DFT results

paratellurite (tellurium dioxide), substitutional vanadium impurity at the tellurium site
functional: DD-RSH-CAM
remark: this method missed its lab check on levels
emission FWHM at 300 K for electron capture in charge state 0: 0.95 eV

InAl<sub>3</sub>P<sub>4</sub> (#215), substitutional tantalum impurity at the indium site, atomically ordered alloy
functional: HSE
emission bandwidth at 300 K for hole capture by a center of charge 0: 0.23 eV

MgZn<sub>3</sub>Se<sub>4</sub> (#215), substitutional arsenic impurity at the zinc site, atomically ordered alloy
functional: HSE
emission bandwidth at 300 K for hole capture by a center of charge 0: 0.54 eV

luzonite Ga3AlAs4 (P-43m), K on Al's site, an ordered alloy
functional: HSE
remark: a charge may not be stable
emission FWHM at 300 K for electron capture in charge state -1: 0.27 eV